| Formula | System | Method | Remark | Result |
|---|---|---|---|---|
| amorphous In-Ga-Zn oxide (In:Ga:Zn = 3:2:1) | In atom (bonded to 6 O; 3.94 Å from the defect) at interstitial H (charge +1; as a hydroxyl; nearest metals Ga at 2.4 Å, In at 2.6 Å, Ga at 2.7 Å, Ga at 3.1 Å and Ga at 3.2 Å) | r2SCAN | not checked against measurements; a learned potential made the glass; includes a lasting rearrangement of the glass; without the cell's charged background, about 0.2 eV higher per unit of positive charge; with the core hole its sign may differ | initial-state In 1s core-level shift (CLS) from the mean In binding energy in the defect-free film -0.38 eV; initial-state In 1s core-level binding energy shift relative to the same atom in the defect-free structure 0.14 eV |
| gaseous IrH(CO)2 | name: dicarbonylhydridoiridium | binary-encounter-Bethe (BEB) theory on G0W0 levels//ωB97X-D3(BJ) | not checked against measurements | maximum total EI cross section 13.8 Å²; electron energy at the peak of the ionisation cross section 78 eV |